First-principles data

r2SCAN meta-GGA gives RbBa(CO₃)F (space group Imm2, orthorhombic) a mass density of 3.83 g/cm³, a decomposition energy ΔEd (compound minus competing phases) of 17 meV/atom and an atomization energy per atom of 5.39 eV/atom. r2SCAN meta-GGA predicts that BaPd₂BiSb (space group P4/nmm, tetragonal) has a mass density of 8.88 g/cm³, a decomposition energy ΔEd (compound minus competing phases) of -12 meV/atom, an atomization energy per atom of 3.81 eV/atom and a DOS at the Fermi level of 0.51 per eV per atom. r2SCAN+rVV10 gives TlAuCl4 (space group P4/mcc) a mass density of 5.35 g/cm³, a decomposition energy ΔEd (compound minus competing phases) of 68 meV/atom and an atomization energy per atom of 2.63 eV/atom. r2SCAN meta-GGA predicts that ThTl (space group Fm-3m) has a mass density of 10.92 g/cm³, a decomposition energy ΔEd (compound minus competing phases) of 238 meV/atom, an atomization energy per atom of 4.03 eV/atom and a DOS at the Fermi level of 1.09 per eV per atom. r2SCAN meta-GGA predicts that BaMg₂N₂ (space group P3̄m1, trigonal) has a mass density of 4.52 g/cm³, a decomposition energy ΔEd (compound minus competing phases) of 71 meV/atom and an atomization energy per atom of 3.75 eV/atom. r2SCAN+rVV10 gives ZrTa₂ (space group I4/mmm, tetragonal) a mass density of 12.83 g/cm³, a decomposition energy ΔEd (compound minus competing phases) of 119 meV/atom, an atomization energy per atom of 7.44 eV/atom and a DOS at the Fermi level of 1.12 per eV per atom. r2SCAN+rVV10 gives Li₂TeCl₆ (space group P3̄1m, trigonal) a mass density of 2.84 g/cm³, a decomposition energy ΔEd (compound minus competing phases) of 9 meV/atom and an atomization energy per atom of 2.89 eV/atom. r2SCAN+rVV10 gives LiAlCl₄ (lithium tetrachloroaluminate) (space group I4̄, tetragonal) a mass density of 1.95 g/cm³ and an atomization energy per atom of 3.72 eV/atom. r2SCAN meta-GGA gives RuPd₃Al₄ (space group Im3̄m, cubic) a mass density of 7.90 g/cm³, a decomposition energy ΔEd (compound minus competing phases) of 40 meV/atom, an atomization energy per atom of 4.99 eV/atom and a DOS at the Fermi level of 0.41 per eV per atom. DFT (PBEsol) predicts that TlAgTe (space group Pnma, orthorhombic) has a mass density of 9.08 g/cm³. r2SCAN+rVV10 gives Cs₂SnSiH₆ (space group R3m, rhombohedral) a mass density of 3.46 g/cm³, a decomposition energy ΔEd (compound minus competing phases) of 111 meV/atom and an atomization energy per atom of 2.55 eV/atom. r2SCAN+rVV10 predicts that BaCuSeF (space group P4/nmm, tetragonal) has a mass density of 6.19 g/cm³ and an atomization energy per atom of 4.76 eV/atom. r2SCAN meta-GGA predicts that NbBeSi (space group P6̄2m, hexagonal) has a mass density of 5.45 g/cm³, an atomization energy per atom of 5.35 eV/atom and a DOS at the Fermi level of 0.454 per eV per atom. r2SCAN+rVV10 predicts that Ba₂PbO₃ (space group P321, trigonal) has a mass density of 7.21 g/cm³, a decomposition energy ΔEd (compound minus competing phases) of 108 meV/atom and an atomization energy per atom of 4.94 eV/atom. r2SCAN+D4 predicts that Cu₂WSe₄ (copper tungsten selenide) (space group Pma2, orthorhombic) has a mass density of 6.13 g/cm³ and a decomposition energy ΔEd (compound minus competing phases) of 18 meV/atom. r2SCAN meta-GGA gives Cu₃S₂ (space group P4̄2₁m, tetragonal) a mass density of 5.53 g/cm³, a decomposition energy ΔEd (compound minus competing phases) of -14 meV/atom, an atomization energy per atom of 3.79 eV/atom and a DOS at the Fermi level of 0.66 per eV per atom. DFT-LDA gives La2Sc2Pb2C (space group I4/mmm) a mass density of 7.71 g/cm³ and a DOS at the Fermi level of 0.16 per eV per atom. r2SCAN meta-GGA predicts that Sr4Ti5P2O9 (space group P4/mmm) has a mass density of 4.83 g/cm³, a decomposition energy ΔEd (compound minus competing phases) of 17 meV/atom, an atomization energy per atom of 6.04 eV/atom and a DOS at the Fermi level of 0.29 per eV per atom. r2SCAN+rVV10 gives LiMnSb (space group P4/nmm, tetragonal) a mass density of 5.24 g/cm³, a decomposition energy ΔEd (compound minus competing phases) of 119 meV/atom, an atomization energy per atom of 3.01 eV/atom and a DOS at the Fermi level of 0.18 per eV per atom. r2SCAN meta-GGA gives CsNb₂HO₅ (space group C2, monoclinic) (spin-paired calculation) a mass density of 4.61 g/cm³ and an atomization energy per atom of 5.75 eV/atom. r2SCAN+rVV10 predicts that NaCaAs (space group P4/nmm, tetragonal) has a mass density of 3.15 g/cm³, a decomposition energy ΔEd (compound minus competing phases) of 16 meV/atom and an atomization energy per atom of 3.16 eV/atom. r2SCAN meta-GGA predicts that LBO (lithium triborate) has a mass density of 2.48 g/cm³, a decomposition energy ΔEd (compound minus competing phases) of -2 meV/atom and an atomization energy per atom of 6.40 eV/atom. As measured, LiB3O5 (Pna21) has a density of 2.47 g/cm³ (single crystal). r2SCAN meta-GGA predicts that ScInS₂ (space group R3̄m, rhombohedral) has a mass density of 4.10 g/cm³ and an atomization energy per atom of 4.58 eV/atom. DFT (PBEsol) gives MoSi (space group P4/nmm) a mass density of 7.48 g/cm³ and a DOS at the Fermi level of 0.32 per eV per atom. r2SCAN meta-GGA gives SrMnHgP₂ (space group P2₁/m, monoclinic) a mass density of 5.97 g/cm³ and an atomization energy per atom of 3.18 eV/atom. r2SCAN+rVV10 gives Li2WO3(TeO3) (space group R3) a mass density of 6.03 g/cm³, a decomposition energy ΔEd (compound minus competing phases) of 44 meV/atom and an atomization energy per atom of 5.13 eV/atom. In the lab, Li2WO3(TeO3) (P21/c) shows a density of 5.729 g/cm³ (calculated from unit cell). r2SCAN+rVV10 predicts that K₂TiNiAs₂ (space group P4̄m2, tetragonal) has a mass density of 4.06 g/cm³, a decomposition energy ΔEd (compound minus competing phases) of 36 meV/atom and an atomization energy per atom of 3.63 eV/atom. r2SCAN+rVV10 gives I (space group Cmcm) a mass density of 5.07 g/cm³ and an atomization energy per atom of 1.47 eV/atom. When I (Cmce) is measured, the cohesive energy is 1.1073 eV per atom (heat of atomisation). When I (I2 molecular solid, Cmce) is measured, the density is 4.93 g/cm³ (298 K). r2SCAN meta-GGA predicts that defect chalcopyrite cadmium gallium telluride has a mass density of 5.51 g/cm³, a decomposition energy ΔEd (compound minus competing phases) of -17 meV/atom and an atomization energy per atom of 2.73 eV/atom. Experimentally, it has a density of 5.77 g/cm³ (defect chalcopyrite). DFT (PBE) predicts that Tc₄Fe₂GeSi (space group R3̄m, rhombohedral) has a mass density of 9.42 g/cm³, a decomposition energy ΔEd (compound minus competing phases) of 18 meV/atom, an atomization energy per atom of 5.89 eV/atom and a DOS at the Fermi level of 0.67 per eV per atom. r2SCAN+rVV10 gives TlTaS3 (space group Pnma) a mass density of 6.96 g/cm³, a decomposition energy ΔEd (compound minus competing phases) of -36 meV/atom and an atomization energy per atom of 4.94 eV/atom. r2SCAN meta-GGA predicts that BiPO₄ (bismuth phosphate) (space group I4₁/amd, tetragonal) has a mass density of 6.43 g/cm³, a decomposition energy ΔEd (compound minus competing phases) of 33 meV/atom and an atomization energy per atom of 4.90 eV/atom. Experimentally, BiPO4 (P21/m) has a density of 6.323 g/cm³.